At the r²SCAN level, MoPt9Sn2 (P4/mmm) shows a sizes of spin moments (with spin-orbit coupling, Mo) of 1.02 μB and a net spin moment (with spin-orbit coupling) of 1.40 μB per formula unit.